Computed values

Au2CuSn in R3m (-1.5% (10-10) biaxial strain) was studied in vdW-DF-cx, where its density of states within about 0.2 eV of the Fermi level equals 0.357 states/eV per atom, its mean Fermi velocity equals 9.374 10⁵ m/s and its mean in-plane stress, positive in tension equals -0.480 GPa.
Within r2SCAN+rVV10+SOC, Zr3ZnAl2 in P4/mmm is found to have a density of states within about 0.2 eV of the Fermi level of 0.817 states/eV per atom.
CuZn3Te4 in P-43m was studied in HSE06 (remark: doubtful: the k-mesh, or the interpolation on it, may be too coarse), where its density of states within about 0.2 eV of the Fermi level equals 0.382 states/eV per atom.
Within LDA, La3AuCu2 in P4/mmm (in the La3AuZn2 lattice) (remark: doubtful) is found to have a density of states within about 0.2 eV of the Fermi level of 0.955 states/eV per atom.
anti-CdI2-type Ti2O in P-3m1 was studied in HSE06, where its density of states within about 0.2 eV of the Fermi level equals 0.227 states/eV per atom and its mean Fermi velocity equals 6.007 10⁵ m/s.
Within r2SCAN, TaNbP2 in Pmm2 (+1.5% biaxial strain in the (010) plane, other dimensions held) is found to have a density of states within about 0.2 eV of the Fermi level of 0.104 states/eV per atom, an energy relative to the unstrained cell of 9.902 meV/atom and a mean in-plane stress, positive in tension of 6.446 GPa.
Within r2SCAN+rVV10, Ni4CuAl3 in P4/mmm is found to have a density of states within about 0.2 eV of the Fermi level of 0.445 states/eV per atom.
Within r2SCAN, Mg2LaZn2 in I4/mmm is found to have a density of states within about 0.2 eV of the Fermi level of 0.780 states/eV per atom.
Within PBEsol, YZn5 in F-43m is found to have a density of states within about 0.2 eV of the Fermi level of 0.378 states/eV per atom.
Within r2SCAN+D3(BJ), PdNO2F6 in Cmmm (external pressure of 1.5 GPa) is found to have a density of states within about 0.2 eV of the Fermi level of 0.499 states/eV per atom, a spin polarisation near the Fermi level of -92.11 % and a largest spin moment on one atom of 0.375 μB.
SrLaAg2Ge2 in P-3m1 was studied in r2SCAN+SOC, where its density of states within about 0.2 eV of the Fermi level equals 0.563 states/eV per atom.
Within LDA, KRhF6 in R-3 (external pressure of 20 GPa) is found to have a density of states within about 0.2 eV of the Fermi level of 0.620 states/eV per atom, a spin polarisation near the Fermi level of -91.76 % and a largest spin moment on one atom of 1.058 μB.